Computed values

Within r²SCAN+rVV10, the reaction O-Hf(NEt2)3* + H2S → O-Hf(NEt2)2(SH)* + HNEt2 (co-reactant's ligand exchange; following O-H* + Hf(NEt2)4 → O-Hf(NEt2)3* + HNEt2; the grafted Hf is bonded to one O and one OH of the surface) on low-cristobalite SiO<sub>2</sub>(101) with 4.9 single silanol groups per square nanometre (surface supercell of 1.63 nm²) (remark: not checked against measurements) is found to have an adsorption energy before reaction (negative if bound) of -0.46 eV, a reaction energy (from the separated reactants to the separated products) of -0.16 eV, a reaction energy (from the separated reactants to the separated products, at the best site found) of -0.46 eV, a reaction energy (from the separated reactants to the adsorbed products, before desorption) of -0.72 eV and a desorption energy of the gaseous product of 0.56 eV. Within PBEsol, magnesium- and titanium-codoped wurtzite AlN, with 16.7% and 16.7% of cation sites occupied, respectively ((0001) film, equibiaxial strain -1%, one SQS realization (Al<sub>32</sub>Mg<sub>8</sub>Ti<sub>8</sub>N<sub>48</sub>), single polarization domain) (remark: not checked against measurements) is found to have a piezoelectric constant e33 of 1.67 C/m², a piezoelectric constant e31 of -0.67 C/m², a piezoelectric constant e15 of -0.32 C/m² and a piezoelectric constant e31,f of a clamped film of -1.43 C/m². Within HSE06, the Σ9 (771)/(-5-57)[1-10] asymmetric tilt grain boundary in diamond-cubic Si (remark: not checked against measurements; a lower structure may exist; may depend on the cell's size) is found to have a work of separation of 2.80 J/m². Within scalar-relativistic r²SCAN, a free pair of neutral lithium and selenium atoms (lowest state found, head-on (180° c.m. scattering), c.m. energies) (remark: not checked against measurements) is found to have a distance of closest approach (at 1000 eV) of 0.2794 Å and a distance of closest approach (at 3000 eV) of 0.1656 Å. a bilayer of α-In2Se3-type In2S3 (fourfold side down) midway between AbBcA BaAcB and AbBcA CbBaC stacking (stacking listed bottom to top, anions in uppercase) was studied in rev-vdW-DF2 (remark: not checked against measurements; rough, as the gap is nearly or fully closed; a layer's own planes slip at some shifts, so it may keep its form only by symmetry), where its electrostatic potential step (vacuum above minus below) equals -2554.5 mV. Within RPBE//rev-vdW-DF2, the reaction CH3C* → CH2C* + H* on Si-terminated ZrSi2(021) (axes c < a < b) (remark: not checked against measurements) is found to have a reaction energy (each species adsorbed separately) of 0.39 eV. Within rev-vdW-DF2//r²SCAN+rVV10, the reaction Hf(NEtMe)4 → Hf(NEtMe)3* + NEtMe* (Hf(NEtMe)4 = tetrakis(ethylmethylamido)hafnium) on bare a-HfO<sub>2</sub> (supercell area of 1.19 nm²) (remark: not checked against measurements; one patch of a glass that a learned potential made) is found to have a reaction energy (from the separated reactants to the adsorbed products, with the surface annealed) of -3.83 eV. antipolar Pbca-HfO<sub>2</sub> with 6.25% of the host cations replaced by yttrium and 6.25% by niobium (zero pressure, one Hf<sub>28</sub>Y<sub>2</sub>Nb<sub>2</sub>O<sub>64</sub> SQS) was studied in HSE06 on r²SCAN+rVV10 geometries (remark: not checked against measurements), where its highest filled level relative to the polar Pca21 phase's (aligned at the anions) equals -0.12 eV and its lowest empty level relative to the polar Pca21 phase's (aligned at the anions) equals -0.07 eV. Within PBEsol, Mo_Si substitutional defect at the coincidence-site interface of tetragonal-phase MoSi<sub>2</sub>(110) and N-terminated TiN(111) (one antisite in an interface area of 0.71 nm², surface-cell ratio 4:9, relative rotation 0.1°, mismatch accommodated in TiN (0.9%, 0.6%)) (remark: not checked against measurements; an idealized interface, with no sites tried inside the TiN; the antisite atom relaxes over 1 Å off that site) is found to have a segregation energy from a substitutional site in bulk MoSi2 (negative if bound) (most stable site) of -3.28 eV. BaTiO<sub>3</sub> in its perovskite form ((110) film at -2% biaxial strain, space group Amm2) was studied in DD-PBE0 on r²SCAN+rVV10 geometries (remark: not checked against measurements), where its calculated band gap equals 3.52 eV. Within LC-ωPBE-D3(BJ)/SMD//B3LYP-D4, the reaction HCl + Zr(OH)<sub>3</sub>(OZrF(OH)<sub>2</sub>) → ZrFCl(OH)<sub>2</sub> + Zr(OH)<sub>4</sub> in aqueous solution (1 molar in pure water, molecules treated as undissociated, explicit solvent omitted) (remark: checked against only a few measurements) is found to have a Gibbs energy of reaction at 25 °C of -26.6 kJ/mol. N vacancy close to the GaN(1-100)/SiO<sub>2</sub> interface (3.4 Å from the interface 2 plane, in GaN, coordinated to 4 Ga) was studied in HSE06 (remark: one site in one model), where its net spin moment (charge state +3) equals 0.00 μB and its shortest distance across the vacancy, Ga-Ga (charge state +3) equals 3.81 Å. An O atom (neighbours Ga at 1.81 Å (which has 4 O), In at 2.11 Å (5 O), In at 2.34 Å (5 O); 2.06 Å from the defect) at an O vacancy (charge +2; the missing O was bonded to 1 In, 1 Ga and 1 Zn; nearest metals Zn at 1.7 Å, Ga at 2.0 Å, In at 2.3 Å, Ga at 2.6 Å and Ga at 2.8 Å) in a-InGaZnO (In:Ga:Zn = 1:3:2) was studied in r²SCAN with half a core hole (remark: such values missed their lab check; a learned potential made the glass), where its shift of the onset of the O K-edge absorption (relative to the same atom without the defect) equals 0.01 eV and its shift of the centroid of the O K-edge absorption (relative to the same atom without the defect) equals -0.23 eV. Within r²SCAN+rVV10, SiF<sub>4</sub> on the bare RuAl(110) surface (1.00 intact molecules per nm²) (remark: this method missed its lab check; partly dissociated, with a bond stretched by over 18%; at best metastable, as a reacted form is lower in r2SCAN+rVV10) is found to have an adsorption energy (negative if bound) of -0.51 eV. Within HISS, substitutional F on the O site in amorphous Ga-Zn-O (Ga:Zn = 2:1) (at an O position whose bonds measured 1.82 and 1.84 Å to Ga and 1.95 Å to Zn before the defect was introduced) (remark: a learned potential made the glass; not checked against measurements; one site in one model; includes a lasting rearrangement of the glass) is found to have a reaction energy of filling the O vacancy (negative if favourable) (from ½F2, charge 0 when empty and +1 when filled, Fermi level at the conduction band minimum) of -4.14 eV and a reaction energy of filling the O vacancy (negative if favourable) (from ½F2, charge +2 when empty and +1 when filled, Fermi level at the conduction band minimum) of -5.80 eV. Au in an interstitial position in h-boron nitride was studied in HSE06 (remark: a lower state may be missing; this method missed its lab check), where its highest stable charge equals 1 e and its lowest stable charge equals -1 e.